First-principles data

ordered Ba0.5Ca0.5Te (P4/mmm) was studied in PBEsol (remark: doubtful: two programs disagree under PBEsol), where its mean lattice thermal conductivity at 300 K equals 2.644 W/(m K), its lattice thermal conductivity across the c axis at 300 K equals 2.780 W/(m K), its lattice thermal conductivity along the c axis at 300 K equals 2.373 W/(m K) and its mean lattice thermal conductivity at 300 K with a single isotope of each element equals 2.659 W/(m K).